Calculated properties

[PET-OMAD-S+D3(BJ) (machine-learned potential)] Cd2Zn3SSe4 (R3m), Cd-site Mg (next to 3 S and 1 Se), 1 out of 8: energy of substitution = -1.59 eV
[r2SCAN+SOC] Hf4TaSe10 (P-1), Hf-site Nb (site 1 of 2), 1 out of 8 (remark: doubtful: it includes the strain energy of another functional's geometry): energy of substitution = 2.06 eV
[TM] Ti2ZnSn (I4/mmm), Ti-site Zr, 1 out of 18 (remark: doubtful: it includes the strain energy of another functional's geometry): energy of substitution = -0.02 eV
[HSE06 hybrid DFT] Sr3NBi (P63/mmc), N-site O, 1 out of 6 (remark: doubtful: it includes the strain energy of another functional's geometry): energy of substitution = -3.16 eV
[optPBE-vdW] Cs3MnO3 (P1), Rb substituting for Cs (5-fold site), 1 in 12 (remark: doubtful: it includes the strain energy of another functional's geometry): energy of substitution = 0.03 eV
[HSE06 hybrid DFT] BaAg2In2 (Cmme), Ba-site Zr, 1 out of 6 (remark: doubtful: the cell's symmetry or starting geometry may have kept it from a lower structure): energy of substitution = 2.48 eV
[DFT (PBEsol)] monoclinic LaNbO4, Nb-site Hf, 1 out of 4: energy of substitution = 0.81 eV
[HSE06 hybrid DFT] UReB3 (P63/mmc), Zr substituting for U, 1 in 12 (remark: doubtful: it includes the strain energy of another functional's geometry): energy of substitution = -0.10 eV
[DFT (PBEsol)] Pt2Si (P31m), Pt-site W (4-fold site), 1 out of 18: energy of substitution = 2.45 eV
[DFT (PBEsol)] CaY2HfAs4 (P2/m), Ca-site La, 1 out of 4: energy of substitution = -0.64 eV
[r2SCAN+D3(BJ)] Zn5STe4 (Cm), Zn-site Ga (next to 4 Te), 1 out of 25 (remark: doubtful: it includes the strain energy of another functional's geometry): energy of substitution = 1.44 eV
[r2SCAN meta-GGA] YAlCO (R-3m), C-site As, 1 out of 8 (remark: doubtful): energy of substitution = -0.53 eV